Zn2BeCaO4 (I-42m, #121)
functional: r²SCAN+rVV10
remark: doubtful: it relaxed to a cell whose proportions differ from the given one's by over 8%
orientationally averaged effective hole mass (harmonic average): 0.911 m₀

ordered NbSe1.75S0.25 (R3m, #160)
functional: DFT-LDA
remark: doubtful: it includes the strain energy of another functional's geometry
excess enthalpy over a mechanical mixture of R3m NbSe2 and R3m NbS2: -0.925 meV/atom

Mg4SSe3 (Pm-3m), -1% uniaxial strain along [001]
functional: HSE
calculated min. direct gap: 2.786 eV

Zn2CdAl2Se6 (P1)
functional: DD-RSH-CAM
calculated E_gap: 3.12 eV